First-principles data

Formula  Case  Functional  Remark  Result
clean NiAl(110) slab  Cl atom (in ClSn; bonded to Sn, and to Al of the surface) of reacted SnCl4 (split into Cl3Sn (on Al and Ni) and Cl (on Al and Ni)), surface coverage 1.08 nm⁻²  RPBE ΔSCF on r²SCAN+rVV10 geometries  its lab check passed, but had no case like this; other products may be lower  E$_B$(Cl 2p3/2) (E$_F$ = 0, calibrated to one experimental line) 198.42 eV
pristine surface of amorphous InGaZnO$_4$  Cl atom (bonded to Si, and to In of the surface) of intact adsorbed Si2Cl6, surface coverage 0.86 nm⁻²  PBEsol ΔSCF on r²SCAN+rVV10 geometries  its lab check passed, but had no case like this; one small patch, and a learned potential made the glass; at best metastable, as a reacted form is lower  Cl 2p3/2 BE (vs. E$_{vac}$ of the adsorbate-free surface, one-point calibration to experiment) 205.67 eV
adsorbate-free W(110)  Cl atom (bonded to Hf) of intact adsorbed HfCl4, surface coverage 0.88 nm⁻²  r²SCAN ΔSCF on r²SCAN+rVV10 geometries  its lab check passed, but had no case like this; a charge-transfer final state, so the main line may lie higher  E$_B$(Cl 2p3/2) (E$_F$ = 0, calibrated to one experimental line) 198.23 eV
bare (100)-oriented silicon surface with asymmetric dimers in a primitive (2×2) pattern  Cl atom (bonded to Si of the surface; one of 2 alike) of reacted WOCl4 (split into Cl2OW (on Si) and 2 × Cl (on Si)), surface coverage 0.85 nm⁻²  HSE06 ΔSCF on r²SCAN+rVV10 geometries  its lab check passed, but had no case like this; other products may be lower  Cl 2p3/2 BE (vs. E$_{vac}$ of the adsorbate-free surface, one-point calibration to experiment) 203.96 eV